Simulation summary

| formula | symmetry | system | functional | remark | formation energy [eV per atom] |
|---|---|---|---|---|---|
| monoclinic Ga3PAsSb | Cm, #8 | - | PBE+D3(BJ) | doubtful: it includes the strain energy of another functional's geometry | -0.24 |
| TaMoS4 | P-6m2 | - | LDA | - | -1.15 |
| WMoTe4 | Pmma | - | PET-OMAD-S (machine-learned potential) | doubtful: it includes the strain energy of another functional's geometry | -0.15 |
| AlIn3Sb4 | Pm-3m | - | PET-OMat-S (machine-learned potential) | - | 0.07 |
| trigonal Cu2Sb2Se5 | P-3m1, #164 | - | PBE+D3(BJ) | - | -0.14 |
| Hf2Zr2P4ICl3 | - | free-standing 2D crystal | MACE-MPA-0+D3(BJ) (machine-learned potential) | - | -1.03 |
| orthorhombic PtPdGeSi | Pmc21, #26 | - | vdW-DF-cx | doubtful: it includes the strain energy of another functional's geometry | -0.47 |
| orthorhombic HfSiTe4 | Cmc21, #36 | - | rev-vdW-DF2 | - | -0.42 |
| orthorhombic niobium titanium germanide NbTiGe2 | Cmmm, #65 | - | PBEsol | doubtful: it includes the strain energy of another functional's geometry | -0.41 |
| monoclinic Al3In2As3Sb2 | Cm, #8 | - | PET-MAD-S 1.6 (machine-learned potential) | - | -0.38 |
| Zn2NCl | R3m | sheet, 1 layer | PET-OMat-S+D3(BJ) (machine-learned potential) | - | -0.34 |
| ZrFe6SiGe5 | P-6m2 | - | LDA | doubtful: it includes the strain energy of another functional's geometry | -0.43 |